Computed values

[DFT (r2SCAN)] barium sulfate(112) [I4_1/amd]: surface energy γ = 0.4 J/m²